DFT results

Mg3NiO4 (space group R-3m), start: HSE06 | spin-polarised G₀W₀@HSE06 | energy of the lowest unoccupied d state relative to the CBM (G0W0 on HSE06): 0.30 eV
grattarolaite (Fe3O3(PO4)) (space group R3m) | spin-polarised G₀W₀@HSE06 | energy of the lowest unoccupied d state relative to the CBM (G0W0 on HSE06): 0.00 eV
Mn2FeMoO6 (space group P1) | spin-polarised G₀W₀@HSE06 | energy of the lowest unoccupied d state relative to the CBM (G0W0 on HSE06): 0.00 eV
pyrophanite (manganese titanate) | spin-polarised G₀W₀@HSE06 | energy of the lowest unoccupied d state relative to the CBM (G0W0 on HSE06): 0.00 eV
orthorhombic chromium vanadate (space group Cmcm) | spin-polarised G₀W₀@HSE06 | energy of the lowest unoccupied d state relative to the CBM (G0W0 on HSE06): 0.00 eV
Ti2VO4 (space group C2/m), start: HSE06 | spin-polarised G₀W₀@HSE06 | energy of the lowest unoccupied d state relative to the CBM (G0W0 on HSE06): 0.00 eV
1T-Li2MnO2, start: HSE06 | spin-polarised G₀W₀@HSE06 | energy of the lowest unoccupied d state relative to the CBM (G0W0 on HSE06): 1.34 eV
Mg4VO5 (space group R-3m), start: HSE06 | spin-polarised G₀W₀@HSE06 | energy of the lowest unoccupied d state relative to the CBM (G0W0 on HSE06): 1.15 eV
MgV2O4 (space group I41/a) | spin-polarised G₀W₀@HSE06 | energy of the lowest unoccupied d state relative to the CBM (G0W0 on HSE06): 0.00 eV
SnV3O8 (space group P1) | spin-polarised G₀W₀@HSE06 | energy of the lowest unoccupied d state relative to the CBM (G0W0 on HSE06): 0.00 eV
Ca2VO4 (space group Pbam) | spin-polarised G₀W₀@HSE06 | energy of the lowest unoccupied d state relative to the CBM (G0W0 on HSE06): 0.00 eV
SnV2O6 (space group C2/m) | spin-polarised G₀W₀@HSE06 | energy of the lowest unoccupied d state relative to the CBM (G0W0 on HSE06): 0.00 eV
TiV2O4 (space group Imma), start: HSE06 | spin-polarised G₀W₀@HSE06 | energy of the lowest unoccupied d state relative to the CBM (G0W0 on HSE06): 0.00 eV
SrCu2O3 (space group Cmmm) | spin-polarised G₀W₀@HSE06 | energy of the lowest unoccupied d state relative to the CBM (G0W0 on HSE06): 0.00 eV
FeTaTe3 (space group P21/m), start: HSE06 | spin-polarised G₀W₀@HSE06 | energy of the lowest unoccupied d state relative to the CBM (G0W0 on HSE06): 0.00 eV
SnVO4 (space group Cmmm) | spin-polarised G₀W₀@HSE06 | energy of the lowest unoccupied d state relative to the CBM (G0W0 on HSE06): 0.00 eV